Calculated properties

r2SCAN run on CHf in Fm3̄m, cubic, vacancy-assisted W migration, on the Hf sublattice, in a pair with one Hf vacancy (remark: not checked against measurements) finished: impurity–vacancy binding energy (positive if attractive) = 0.72 eV